{"formula": "zinc-blende gallium monoarsenide", "case": "(B_Ga–Sn_Ga) defect complex, charge +1, Cs symmetry", "xc": "HSE06 at r2SCAN's lattice", "B–As separation averaged over 4 neighbours of the defect's boron atom (64-site supercell, single-k-point sampling) [angstrom]": 2.163}